formula & space group & method & remark & conduction-band effective mass [m_e] \\
\hline
AlCuF6 & #148 & r2SCAN+D3(BJ)-ATM & doubtful & 6.56 \\